Calculated properties

compound, theory, remark, result
MgAu(100) (Pm-3m)/HfC(100) (Fm-3m), r²SCAN+rVV10, -, work of separation 2.74 J/m²; shortest film–substrate distance 2.19 Å; contact potential difference Φ(MgAu) − Φ(HfC) -0.692 eV
CaO(100) (Fm-3m)/CaPtF6(12-32) (R-3), r²SCAN+rVV10, -, work of separation 0.373 J/m²; shortest film–substrate distance 2.32 Å; interface dipole (ID) -1.51 eV
Nb2AlC(0001) (P63/mmc)/Ta2AlC(0001) (P63/mmc), r²SCAN+rVV10, -, work of separation 6.64 J/m²; shortest film–substrate distance 3.03 Å; contact potential difference Φ(Nb2AlC) − Φ(Ta2AlC) -0.284 eV
ScCl3(0001) (R-3)/SnSe2(0001) (P-3m1), r²SCAN+rVV10, -, work of separation 0.205 J/m²; shortest film–substrate distance 3.78 Å; interface dipole (ID) -0.0383 eV
GdNbO4(110) (C2/c)/BiVO4(11-1) (C2/c), r²SCAN+rVV10, -, work of separation 2.13 J/m²; shortest film–substrate distance 2.36 Å; interface dipole (ID) -1.16 eV
ScPd3(110) (Pm-3m)/InN(11-20) (P63mc), r²SCAN+rVV10, this method failed a lab check: work of separation, work of separation 2.38 J/m²
Li(110) (Im-3m)/V(110) (Im-3m), r²SCAN+rVV10, -, work of separation 2.16 J/m²; shortest film–substrate distance 2.87 Å; contact potential difference Φ(Li) − Φ(V) -1.66 eV
Im-3m Ta(110) on I-4 InPS4(100), r²SCAN+rVV10, this method failed a lab check: work of separation, work of separation 3.59 J/m²
Al(100) (Fm-3m)/ThSe(100) (Fm-3m), r²SCAN+rVV10, -, work of separation 1.30 J/m²; shortest film–substrate distance 2.84 Å; contact potential difference Φ(Al) − Φ(ThSe) 1.69 eV
TmTl(110) (Pm-3m)/La(0001) (P63/mmc), r²SCAN+rVV10, -, work of separation 1.77 J/m²; shortest film–substrate distance 3.14 Å; contact potential difference Φ(TmTl) − Φ(La) 0.521 eV
AuSn(0001) (P63/mmc)/Xe(111) (Fm-3m), r²SCAN+rVV10, this method failed a lab check: work of separation, work of separation 0.255 J/m²
HfSe2(0001) (P-3m1)/TeO2(110) (P41212), r²SCAN+rVV10, -, work of separation 0.197 J/m²; shortest film–substrate distance 3.40 Å; interface dipole (ID) -0.104 eV
RbI(100) (Fm-3m)/SrMoO4(001) (I41/a), r²SCAN+rVV10, -, work of separation 0.463 J/m²; shortest film–substrate distance 2.95 Å; interface dipole (ID) -0.340 eV
"Bi4Se3(0001) (R-3m)/Cu(100) (Fm-3m), fit 3", r²SCAN+rVV10, -, work of separation 1.17 J/m²; shortest film–substrate distance 2.61 Å; contact potential difference Φ(Bi4Se3) − Φ(Cu) -0.167 eV
Fdd2 Ba3P4(110) on Fd-3m MgRh2O4(100), r²SCAN+rVV10, -, work of separation 2.94 J/m²; shortest film–substrate distance 1.55 Å; interface dipole (ID) -2.15 eV
"BaTe2(112) (I4/mcm)/K2PtCl4(001) (P4/mmm), fit 2", r²SCAN+rVV10, -, work of separation 0.324 J/m²; shortest film–substrate distance 3.23 Å; interface dipole (ID) 2.37 eV
"PbS(100) (Fm-3m)/BAs(100) (F-43m), fit 2", r²SCAN+rVV10, -, work of separation 0.713 J/m²; shortest film–substrate distance 2.25 Å; interface dipole (ID) -0.953 eV
"Cmcm HfSi2(010) on P6/mmm LaZn5(10-10), fit 2", r²SCAN+rVV10, -, work of separation 2.56 J/m²; shortest film–substrate distance 2.33 Å; contact potential difference Φ(HfSi2) − Φ(LaZn5) 0.0203 eV
Rh(111) on Bi2O3(−101) (bismite structure), r²SCAN+rVV10, this method failed a lab check: a work of adhesion's change between two substrates, work of separation 1.13 J/m²; work of adhesion W_ad (at most 2γ_metal) 1.13 J/m²; contact angle θ 125 degrees
W(110) (Im-3m)/Si(110) (Fd-3m), r²SCAN+rVV10, this method failed a lab check: work of separation, work of separation 4.17 J/m²
Zr3Al3C5(0001) (P63/mmc)/LaS(100) (Fm-3m), r²SCAN+rVV10, -, work of separation 1.69 J/m²; shortest film–substrate distance 2.74 Å; contact potential difference Φ(Zr3Al3C5) − Φ(LaS) 2.34 eV
Pt(111) (Fm-3m)/RbDyS2(10-14) (R-3m), r²SCAN+rVV10, this method failed a lab check: work of separation, work of separation 1.41 J/m²
Pt(111) (Fm-3m)/Zr2N2S(0001) (P63/mmc), r²SCAN+rVV10, this method failed a lab check: work of separation, work of separation 2.23 J/m²
LaCuO2(01-12) (R-3m)/CaS(100) (Fm-3m), r²SCAN+rVV10, -, work of separation 0.964 J/m²; shortest film–substrate distance 2.35 Å; interface dipole (ID) -0.545 eV